Computed values

According to HSE06 hybrid DFT, orthorhombic Cl1 Li3 S1 (space group Pmc2<sub>1</sub>, #26) has a computed minimum direct energy gap of 4.81 eV. At the HSE06 hybrid DFT level, rhombohedral HfSnCl<sub>6</sub> (hafnium tin chloride) (space group R-3, #148) shows a computed minimum direct energy gap of 3.65 eV.